First-principles data

HSE06 predicts that Mn3FeRu2Ni3Ga3 (Imm2) has a density of states within about 0.4 eV of the Fermi level of 0.296 states/eV per atom, a spin polarisation near the Fermi level of 10.48 %, a largest spin moment on one atom of 4.049 μB and an energy of mixing from MnRuNiGa and MnFeNiGa in the F-43m structure of 2.983 meV/atom.
GGA-PBEsol predicts that cubic ordered Cs₀.₇₅Rb₀.₂₅Au (Pm3̄m) has a volume of 44 Å³ per atom.
evGW@r2SCAN gives orthorhombic Bi₃Pd₄Zr₃As (I222) a theoretical band gap of 0.6 eV.
GGA-PBEsol gives rhombohedral ordered Mg₀.₅Cd₀.₅Se₀.₅Te₀.₅ (R3m) a theoretical smallest direct gap of 0.931 eV.
PBEsol+SOC gives tetragonal Cu₂TiCa (P4/mmm) a density of states within about 0.2 eV of the Fermi level of 0.960 states/eV per atom, a largest spin moment on one atom of 0.265 μB and a largest orbital moment on one atom, in size of 0.003 μB.
HSE06 gives hexagonal Ni₃ScB₂ (P6/mmm) a volume of 10 Å³ per atom.
PET-OMAD-S (machine-learned potential) predicts that tetragonal GaCu₂BS₄ (I4̄) has a bulk modulus of 99 GPa.
r2SCAN+SOC predicts that tetragonal Zn₂ZrCd (P4/mmm) has a formation energy of -0.2 eV per atom.
Stillinger-Weber (force field) predicts that Hg3Se2Te (Cm) has a volume of 30 Å³ per atom.
GGA-PBEsol gives chalcopyrite MgSiP₂ (remark: without LO-TO splitting) a highest zone-center phonon frequency of 480 cm⁻¹.
r2SCAN+rVV10 predicts that monoclinic Ni₅V (C2/m) has a formation energy of -0.1 eV per atom.
r2SCAN+rVV10 predicts that orthorhombic SrGeO₂ (Pmmn) has a hole mass (harmonic mean over directions) of 3.127 m_e.
r²SCAN gives L12 Al₃Zr (at 12 GPa) a density of states within about 0.2 eV of the Fermi level of 0.400 states/eV per atom and a mean Fermi velocity of 7.788 10⁵ m/s.
GGA-PBEsol predicts that rhombohedral ordered Zn₀.₅Hg₀.₅TiO₃ (R3) (+2.4% uniaxial strain along [0001], other dimensions held) has an energy relative to the unstrained cell of 3.882 meV/atom and a uniaxial stress, positive in tension of 4.567 GPa.
GGA-PBEsol predicts that tetragonal AgKC₂ (P4/mmm) has a volume of 24 Å³ per atom.
r2SCAN+D3(BJ) gives monoclinic Zn₆Te₅S (Cm) (-1% biaxial strain in the (001) plane) a lattice constant a of 7.212 Å, a lattice constant b of 12.49 Å, a lattice constant c of 7.444 Å, a density of 5.564 g/cm³, a mean distance to the nearest neighbour of 2.510 Å and a shortest distance from Te to its first shell of neighbours of 2.592 Å.
HSE06 gives tetragonal Ga₃Ru₂ (I4/mmm) a lowest optical phonon at the zone centre (negative if imaginary) of 112.7 cm⁻¹.
r²SCAN gives tetragonal ordered CdS₀.₂₅Se₀.₂₅Te₀.₅ (P4̄2m) a volume of 31 Å³ per atom.
PET-OMAD-S (machine-learned potential) predicts that monoclinic Pb₃SnGe₂Si₂ (C2) has a formation energy of 0.2 eV per atom.
rVV10 predicts that KLi2Bi (Pmmn) has an elastic Debye temperature of 176.2 K.
r²SCAN predicts that tetragonal Sc₂AgAsSe₂ (I4̄m2) (on the lattice of AgGa2AsSe2) has a lowest optical phonon at the zone centre (negative if imaginary) of -45.73 cm⁻¹, a mean electronic relative permittivity of 7.492 and a long-wavelength refractive index (mean over directions) of 2.737.
r²SCAN gives orthorhombic MoTi₂Si₆ (C222) a density of 4.849 g/cm³, a mean distance to the nearest neighbour of 2.537 Å, a lattice constant a of 4.677 Å, a lattice constant b of 8.128 Å, a lattice constant c of 6.489 Å and a mean distance from the Mo site to its 10 nearest neighbours of 2.650 Å.
r²SCAN predicts that orthorhombic PdNiCa (Imma) has a formation energy of -0.4 eV per atom.
HSE06 predicts that triclinic GaSbSSe₃ (P1) (remark: without LO-TO splitting) has a highest zone-center phonon frequency of 362 cm⁻¹.
HSE06 gives tetragonal Mg₂CaH₆ (P4/mmm) (on the lattice of SrMg2H6) a theoretical band gap of 3.5 eV.
vdW-DF-cx gives triclinic Sc₂AsPSe₆Te₂ (P1) (remark: doubtful: it includes the strain energy of another functional's geometry) a formation energy of -0.5 eV per atom.
r²SCAN predicts that monoclinic WLuO₄ (P2/c) (at 20 GPa) has a lowest optical phonon at the zone centre (negative if imaginary) of 112.6 cm⁻¹.
WC predicts that hexagonal InCuZr (P6₃mc) has a volume of 19 Å³ per atom.
HSE06 predicts that monoclinic ordered CdGeAs₀.₅P₁.₅ (C2) (+2% uniaxial strain along [100]) has a theoretical smallest direct gap of 1.302 eV, an energy relative to the unstrained cell of 2.356 meV/atom and a uniaxial stress, positive in tension of 1.650 GPa.
GGA-PBEsol predicts that trigonal IrAgCs₂Cl₆ (P3̄m1) has a lowest optical phonon at the zone centre (negative if imaginary) of 41.86 cm⁻¹.
GGA-PBEsol gives Ca2LaNbO6 (R3) (-2% biaxial strain in the (0001) plane) a lowest optical phonon at the zone centre (negative if imaginary) of 133.0 cm⁻¹, a mean electronic relative permittivity of 4.541, a long-wavelength refractive index (mean over directions) of 2.131 and a birefringence (extraordinary less ordinary index) of -0.028.
r²SCAN gives tetragonal Pd₂ScLa (P4/mmm) a resistivity times mean free path, ρλ (in the basal plane) of 8.123 10⁻¹⁶ Ω m² and a resistivity times mean free path, ρλ (along c) of 10.81 10⁻¹⁶ Ω m².